Computed values

compound & symmetry & functional & density ρ [g/cm³] & energy relative to the most stable decomposition products [meV atom⁻¹] & cohesive energy [eV/atom] \\
\hline
RbLaHf2O6 & Pmc2_1, orthorhombic & r2SCAN+rVV10 & 8.13 & -41 & 7.15 \\